First-principles data

1. Al3Sc (Pm-3m), Zn on Al's site: RPBE (remark: not checked against measurements) relative formation energy of Zn (most stable site = 0) under extreme Al-rich conditions, at which a native defect forms at no energy cost 0.00 eV, relative formation energy of Zn (most stable site = 0) under extreme Sc-rich conditions, at which a native defect forms at no energy cost 0.00 eV, formation energy above that of the most favorable Zn site, for chemical potentials at the middle of their allowed range 0.00 eV
2. N on O's site in amorphous In-Ga oxide (In:Ga = 3:1), at an O site originally bonded to In at 2.13 Å, In at 2.21 Å, In at 2.31 Å, In at 2.64 Å: HSE06 hybrid DFT (remark: a learned potential made the glass; not checked against measurements, and a related check on crystals missed; the RPA puts such levels lower in energy; one site in one model) trap depth Ec − Et (+/-) 0.49 eV
3. clean (110) surface of tungsten, reaction [C4H10O3P]H* + MoO2Cl2 → [C4H10O3P]MoOCl2(OH)* at a full inhibitor layer of butylphosphonic acid (bound by BuPO3H2 → PC4H10O3* + ½ H2; 5.4 per nm²), 1.48 nm² cell, gas at 10 Pa: transition-state theory on optB88-vdW//r2SCAN+rVV10 (remark: not checked against measurements; the adsorbed precursor is ionized, so this holds only at about one per cell; with estimated vibrations) Arrhenius activation energy for reaction from the adsorbed state (400 °C) 0.87 eV, lg(k/s⁻¹) for the reaction starting from the adsorbed state, 400 °C 5.1, log10 of the gross forward rate per site in s⁻¹ at 400 °C, not corrected for the reverse reaction 0.2
4. densified amorphous SiO2, one HF molecule, at one cell's bottleneck, in a ring of 10 Si and 10 O atoms, centred 2.1 Å from the nearest atom of the undisturbed glass, closest contact H to O 1.61 Å: rev-vdW-DF2 on r2SCAN+rVV10 geometries (remark: not checked against measurements; the glass is a bond-switching model) permeation barrier (highest point on the lowest-barrier path through the glass, relative to the free gas) 0.45 eV, overall diffusion barrier along the optimal minimum-energy path (MEP) through the glass, referenced to the lowest-energy site 0.90 eV
5. H-terminated Si(001)-(2×1), band of the Ge-B stretch of BH2 bonded to two Ge (mixed with the skeletal bend at Ge bonded to B, Ge and two Si; the lower in wavenumber of 2 such; one mode per cell) at the reacting site after the step BH3(g) + H* → BH2* + H2(g) (at a surface Ge atom next to Ge), 2.4 nm² cell: r2SCAN+rVV10 (remark: the product may have lower forms) average length of the stretching bonds 2.193 Å, k∥ (Cartesian, interatomic, along the bond) 3.6 eV/Å², contribution of the assigned motion to the band 69 %
6. CH₃Cl on β-Mo₂N(001) with both Mo and N atoms in the terminating layer: rev-vdW-DF2 ΔZPE_ads 0.02 eV, q_Bader(ads) -0.06 e, adsorption-induced work function shift Δφ for a surface area of 1.08 nm² per adsorbate -0.56 eV, highest harmonic vibrational frequency of the adsorbate 3079 cm^-1
7. Rh/TaN/Rh sandwich with fcc (111) metal and a 15-plane, Ta-terminated B1 TaN(111) interlayer, listed from the bottom up, matched at 4:3:4 surface cells, strained by up to 0.1%, each crystal's close-packed rows turned from the last one's by 30° then 30°, the two leads twinned: DFT (PBEsol) (remark: the same calculation in r2SCAN missed its lab check; an idealized interface; a lower structure may exist) thermodynamic work of adhesion, upper rhodium on TaN 6.17 J m-2
8. amorphous In-Zn-O with In:Zn = 1:3, O atom (bonded to 2 In and 2 Zn; 3.17 Å from the defect) at an O vacancy holding two H (charge 0; as two H on metals; the missing O was bonded to 1 In and 3 Zn; nearest metals Zn at 2.1 Å, Zn at 2.1 Å, Zn at 2.3 Å, In at 2.3 Å and Zn at 3.2 Å): r2SCAN meta-GGA (remark: such values missed their lab check; a learned potential made the glass) NQCC C_Q for ¹⁷O 1.74 MHz, ηQ 0.69
9. amorphous In-Ga oxide (In:Ga = 1:1), Ga atom (bonded to 4 O; 3.50 Å from the defect) at an O vacancy (charge +2; the missing O was bonded to 1 In and 2 Ga; nearest metals Ga at 1.9 Å, In at 2.5 Å, Ga at 2.7 Å, In at 3.4 Å and Ga at 3.5 Å): r2SCAN meta-GGA (remark: not checked against measurements; a learned potential made the glass; includes a lasting rearrangement of the glass; without the cell's charged background, about 0.2 eV higher per unit of positive charge; with the core hole its sign may differ) initial-state Ga 1s core-level shift (CLS) from the mean Ga binding energy in the defect-free film 0.06 eV, initial-state Ga 1s core-level shift (CLS) from the same atom's binding energy in the pristine structure 0.00 eV
10. MoO₂Br₂ adsorbed on Mo(110) with an Br precoverage of 5.3 nm⁻², 1.12 nm² cell: rev-vdW-DF2 (remark: the layer rearranges into a higher form than its reference, and a lower one may exist) minimum Mo(ads)-Mo(surf) bond distance 2.52 Å, d_min(Br–Mo), adsorbate Br to surface Mo 2.79 Å, d_min(O–Mo), adsorbate O to surface Mo 2.05 Å, max. Mo-Br bond length (adsorbate) 2.61 Å, max. Mo-O bond length (adsorbate) 2.11 Å
11. bare TiN(100), bis(ethylcyclopentadienyl)ruthenium adsorbed on a full inhibitor layer of 1,3-dimethylimidazol-2-ylidene (bound by IMe → C5H7N2* + ½ H2; 3.4 per nm²), less one molecule per cell,, 1.78 nm² cell: transition-state theory on r2SCAN+rVV10 (remark: not checked against measurements; with estimated vibrations) activation energy for molecular desorption from the Arrhenius equation at 250 °C 0.86 eV, log10 of the pre-exponential factor for molecular desorption in s⁻¹ at 250 °C 18.2, log10 of the rate constant for non-dissociative desorption in s⁻¹ at 150 °C 7.9, log10 of the rate constant for non-dissociative desorption in s⁻¹ at 250 °C 9.9, log10 of the rate constant for non-dissociative desorption in s⁻¹ at 350 °C 11.2
12. nitrogen atom replacing selenium in a free-standing 2H-WSe₂ monolayer: dielectric-dependent range-separated hybrid r2SCAN (remark: such values missed their lab check) trap level Et − Ev (0/-) 1.10 eV, trap depth Ec − Et (0/-) 1.47 eV, (0/-1) charge transition level relative to the vacuum level -4.66 eV
13. low-density amorphous InGaZnO₄ (5.24 g/cm³), O atom (bonded to 1 In, 1 Ga and 1 Zn at 1.81 to 2.08 Å), defect-free, quenched sample 1: HSE06 on r2SCAN geometries (remark: such values missed their lab check; a learned potential made the glass) NQCC C_Q for ¹⁷O -4.92 MHz
14. (Al, Cl) co-doped rutile TiO₂ with 2 Al replacing Ti and 2 Cl replacing O in 8 formula units, lowest arrangement found, stress-free, space group Cm, the ideal rutile cell's axes a ≤ b: DFT-LDA (remark: not checked against measurements; undoped rutile TiO2 comes out much too soft; includes local shifts around the defects) mean polar displacement Δ_Ti along a 0.069 Å, average b-axis polar displacement of titanium atoms 0.069 Å, average Ti polar off-centering along c 0.049 Å
15. cubic gold (Fm3̄m, No. 225): PBEsol + non-self-consistent spin-orbit coupling on rescaled r2SCAN geometries (remark: not checked against measurements) bulk ballistic conductance per unit area along [12̄1] at 300 K 0.884 ×10¹⁵ S/m²
16. the Σ37 (743)[-111] symmetric tilt grain boundary in fcc Al: r2SCAN meta-GGA site-to-nucleus distance of the largest interstitial site 2.32 Å
17. clean (0001) surface of ruthenium, tetrakis(dimethylamido)hafnium adsorbed on a full inhibitor layer of acetic acid (bound by AcOH → C2H3O2* + ½ H2; 7.6 per nm²), 1.57 nm² cell, gas at 10 Pa: transition-state theory on optB88-vdW//r2SCAN+rVV10 (remark: not checked against measurements; with estimated vibrations) common logarithm of the fraction of sites occupied by the intact molecule at equilibrium at 250 °C, disregarding reactions -8.6
18. a-InGaZnO (In:Ga:Zn = 4:2:3), In atom (bonded to 6 O; 3.94 Å from the defect) at an O vacancy holding two H (charge +2; as one H on metal and a hydroxyl; the missing O was bonded to 3 In; nearest metals In at 2.0 Å, In at 2.2 Å, In at 2.2 Å, Ga at 3.0 Å and Zn at 3.1 Å): HSE06 on r2SCAN geometries (remark: such values missed their lab check, which had only other elements; a learned potential made the glass) C_Q(¹¹⁵In) -154 MHz
19. a-Al₂O₃ (7.2 OH/nm²), reaction Zr(NMe2)4 → Zr(NMe2)3* + NMe2* (Zr(NMe2)4 = tetrakis(dimethylamido)zirconium), 1.11 nm² cell: ωB97M-V//r2SCAN+rVV10 (remark: r2SCAN+rVV10 missed its lab check on barriers; crowded by its periodic images; includes a surface proton's move; one patch of a glass that a learned potential made; other bonds change too; the saddle may be that of another motion; the slab has a lower form) transition-state energy relative to the adsorbed state 1.19 eV
20. [Pd(OH)₄(H₂O)₂] dissolved in water, octahedral, singlet: ωB97M-V/SMD//B3LYP-D4 with no outer waters highest occupied MO energy -10.161 eV, LUMO energy (may be a diffuse state) -0.983 eV, continuum solvation energy -144.0 kJ/mol, electric dipole moment 6.00 D
21. HfCp(NMe2)3 adsorbed on bare β-Ga2O3(010), coverage 0.73 per nm², intact: RPBE-D3//r2SCAN+rVV10 (remark: not checked against measurements; partly dissociated, with a bond stretched by over 18%; the surface is metastable, as it has a lower form; a bond of the surface opens) electronic adsorption energy ΔE_ads, exothermic negative -3.11 eV
22. tetragonal Li₂LaTa₂O₇ (I4/mmm, No. 139), r2SCAN structure: r2SCAN + Boltzmann transport with a constant mean free path (remark: this method missed its lab check; the mean Hall coefficient's sign depends on the scattering that is assumed; so anisotropic that a polycrystal's value can lie far from the mean; numerically unsure, as it hardly conducts in one direction) low-field ordinary Hall constant at 295 K for a field applied along the a direction (positive if hole-like) -4.46 ×10⁻¹⁰ m³/C, weak-field ordinary Hall constant at 295 K for a c-axis field (positive if hole-like) -8.94 ×10⁻¹⁰ m³/C, ordinary Hall coefficient R0 in the weak-field limit at 295 K, averaged over directions (negative for electron-like carriers) -5.96 ×10⁻¹⁰ m³/C
23. monoclinic hafnia (P2₁/c, No. 14), In at the Hf position next to N at the O position, charge +1, at a 3-fold site of O, C1 symmetry, atom: the defect's N, with 1 O and 2 Hf as neighbours: r2SCAN meta-GGA Einstein wavenumber ν̃_E in the stiffest direction with the remaining atoms held fixed 761 cm^-1, second-highest vibrational wavenumber from the single-atom partial Hessian (all other atoms frozen) 585 cm^-1, Einstein-oscillator wavenumber ν̃_E for one atom vibrating along its axis of smallest force constant in an otherwise rigid lattice 348 cm^-1
24. gas-phase oxidative-addition pathway from Ir(CH₂CHCH₂)(CO)₂ + NH₃ to IrH(CH₂CHCH₂)(NH₂)(CO)₂: ωB97X-D3(BJ) (remark: a species has a lower, rearranged form) separation in the product of the nitrogen and hydrogen atoms whose bond was cleaved 2.54 Å, N–H Mayer bond order in the product (broken bond) 0.04, length of the newly formed Ir–N bond in the product 2.09 Å, Mayer bond order of the product's new iridium–nitrogen bond 0.75, length of the newly formed Ir–H bond in the product 1.60 Å, Mayer bond order of the product's new iridium–hydrogen bond 0.81
25. WSi2 (I4/mmm), C11b structure, under a constant hydrostatic pressure of 8 GPa, in shear on (110) along [1-11], other stresses relaxed, stress and strain counted from the hydrostatic state: r2SCAN meta-GGA length of the most stretched Si–Si bond at 0% shear strain 2.596 Å, length of the most stretched Si–Si bond at 1.4% shear strain 2.611 Å, length of the most stretched Si–Si bond at 3.5% shear strain 2.637 Å, length of the most stretched Si–Si bond at 7% shear strain 2.683 Å, length of the most stretched Si–Si bond at 10.5% shear strain 2.733 Å, length of the most stretched Si–Si bond at 14% shear strain 2.784 Å
26. B-segregated Rh(111)/TiN(001) coincidence interface, most stable interstitial site, one solute atom per 1.00 nm², matched at 16:11 surface cells, rotated by 4.3°, TiN strained by 2.4% and -0.8%: r2SCAN meta-GGA (remark: not checked against measurements; an idealized interface, with no sites tried inside the TiN) E_seg relative to an interstitial site in bulk Rh (negative if bound) -1.05 eV
27. CHNH₂(a) → CHNH(a) + H(a) on the Si-terminated (111) face of NiSi₂: RPBE//rev-vdW-DF2 (remark: not checked against measurements) reaction energy E_rxn, non-interacting separate adsorbates 0.08 eV
28. amorphous SiOCN (hydrogen content 11 at.%, cell composition Si₄₀O₄₀N₁₈C₁₀H₁₄), one CO2 molecule, at one cell's lowest site, centred 3.1 Å from the nearest atom of the undisturbed glass, closest contact O to H 2.70 Å: r2SCAN on r2SCAN+rVV10 geometries (remark: not checked against measurements; the glass is a bond-switching model; for the intact gas, which may also react with the glass) binding energy of the dissolved species in the host (free gas as zero, negative if bound) -0.30 eV
29. Li + K system (two neutral atoms in free space), lowest electronic state found, head-on collision, by centre-of-mass energy: scalar-relativistic LDA (remark: not checked against measurements) r_min(E = 1000 eV) 0.2432 Å, r_min(E = 3000 eV) 0.1282 Å
30. La_Al substitution in the TiN(001)/amorphous Al₂O₃/TiN(001) sandwich containing 5.2 extra O per nm², 8.9 Å from the electrode's outer plane at interface 2, in the amorphous Al2O3, at a site bonded to 4 O, 8.6×10¹³ per cm²: r2SCAN meta-GGA (remark: one site in one model; includes another atom's leaving its site; includes a wider rearrangement of the stack; not checked against measurements) formation energy at the electrode's Fermi level (against double hcp La and fcc Al) -0.54 eV
31. hexagonal La2O3 (P-3m1), Fe on La's site, in its lowest form at each charge: HSE06 hybrid DFT (remark: the supercell may bias an open shell's anisotropy; not checked against measurements) lowest principal value of the elastic dipole tensor for q = +1, EF = E_VBM (positive = expansive) -7.3 eV, elastic dipole tensor, middle principal component, q = +1, EF at VBM, positive if the defect expands the lattice -5.3 eV, largest principal value of the elastic dipole tensor in charge state +1 with the Fermi level at the VBM (positive for lattice expansion) 2.5 eV
32. polar tetragonal (P4mm) BaTiO₃(001) slab between the (001) faces of two short-circuited gold electrodes, 17 cation planes thick, ending in TiO2, fcc Au strained to fit the film, abrupt single-domain model, planes counted from the interface that the polarization points away from: r2SCAN+rVV10 (remark: not checked against measurements) DOS at the Fermi level in cation layer 1 0.057 per eV per cation, DOS at the Fermi level in cation layer 2 0.0037 per eV per cation, DOS at the Fermi level in cation layer 3 0.018 per eV per cation, DOS at the Fermi level in cation layer 4 0.00045 per eV per cation, DOS at the Fermi level in cation layer 5 0.053 per eV per cation, DOS at the Fermi level in cation layer 6 0.0012 per eV per cation